Simulation summary

Formula, Symmetry, Theory, Result
Ba4SnSb, I41/amd, r²SCAN, nearest neighbours (Ba–Sn) 3.60 Å; nearest neighbours (Ba–Sb) 3.62 Å
Ti₂FeCo, P4/mmm, r²SCAN, nearest neighbours (Ti–Co) 2.58 Å; nearest neighbours (Ti–Fe) 2.58 Å
Tl₃UPu₃Te₈, R-3m, r²SCAN+rVV10, nearest neighbours (U–Te) 3.09 Å; nearest neighbours (Pu–Te) 3.13 Å; nearest neighbours (Tl–Te) 3.43 Å
Mg₃In₄Sn, C2/m, r²SCAN, nearest neighbours (Mg–Sn) 2.92 Å; nearest neighbours (Mg–In) 3.00 Å; nearest neighbours (In–In) 3.02 Å